| Formula | Space group | Case | Theory | Remark | Result |
|---|---|---|---|---|---|
| Sb2SSe2 | R3m | sheet, 3 layers | r2SCAN+D3(BJ) | doubtful | electron affinity 5.7 eV |
| Cd7S3SeTe3 | R3m | - | HSE12 | - | calculated widest gap near the Fermi level 0.985 eV; calculated gap between filled and empty levels 0.985 eV |
| Mo1 Ni7 | P-6m2 | Mo_Ni^0 (site 3 of 3), periodic cell with 24 atoms | LDA | - | density of states within about 0.4 eV of the Fermi level 1.303 states/eV per atom |
| As2 In5 N2 P1 | Imm2 | (100)-oriented surface, film 7.8 angstroms in thickness | r2SCAN | - | surface energy 0.6 J/m2 |
| Nb2 Ta3 W5 | P2/m | - | r2SCAN | - | formation energy -0.1 eV/atom |
| Co1 Rh1 Ta1 Zn1 | I-4m2 | - | r2SCAN | - | density of states within about 0.4 eV of the Fermi level 0.375 states/eV per atom |
| Ag1 La2 Rh4 Sb3 | P-4m2 | La_Rh^0 (site 2 of 3), 30-atom supercell, elemental reference states | r2SCAN | - | formation energy 1.8 eV |
| MgIn2Se4 | Fd-3m | neutral Mg interstitial, 28-atom cell, from the pure elements | LDA | doubtful: it includes the strain energy of another functional's geometry | formation energy -0.3 eV |